When AgIn<sub>5</sub>Te<sub>8</sub> in C2 is calculated with r2SCAN+rVV10, the incompressibility is 29 GPa.